{"formula": "scandium indium oxide ScIn₃O₆", "sg": "R3", "xc": "WC", "computed energy band gap [eV]": 2.2}
{"formula": "Al₂GaPAs₂", "sg": "P3m1", "xc": "HSE06@PBE", "computed energy band gap [eV]": 1.9}
{"formula": "Ta3B2", "sg": "P4/mbm", "case": "(100) surface, 12.4 Å film", "xc": "r²SCAN", "computed energy band gap [eV]": 0.0}
{"formula": "Al2HfMoO8", "sg": "Cm", "xc": "r²SCAN", "computed energy band gap [eV]": 1.8}
{"formula": "thortveitite-type Cd₂As₂O₇(110) surface", "sg": "C2/m", "case": "film thickness 5.5 Å", "xc": "HSE06@PBE", "computed energy band gap [eV]": 3.8}
{"formula": "SnGeSeS₃", "sg": "P1", "xc": "mBJ", "computed energy band gap [eV]": 2.5}
{"formula": "Pb₄Si₄C₅Ge₃", "sg": "Pm", "xc": "optB86b-vdW", "computed energy band gap [eV]": 0.0}
{"formula": "ordered Hf₀.₅Ti₀.₅O₂", "case": "(001) thin film, slab thickness of about 7 Å, indexed in the ordered cell, O atoms nearest the surface replaced with Te", "xc": "HSE", "computed energy band gap [eV]": 1.1}
{"formula": "intermetallic LiAg", "case": "(110) thin film, around 11 Å in thickness", "xc": "PW91", "computed energy band gap [eV]": 0.0}
{"formula": "MgSn3O4", "sg": "I4mm", "case": "sheet, 2 layers", "xc": "DFT-LDA", "computed energy band gap [eV]": 1.6}
{"formula": "Hf2Zr2CN3", "sg": "C2/m", "xc": "r²SCAN", "computed energy band gap [eV]": 0.0}
{"formula": "ZrHfGa₂P₄F₂", "sg": "Imm2", "xc": "r2SCAN+D3(BJ)", "computed energy band gap [eV]": 0.2}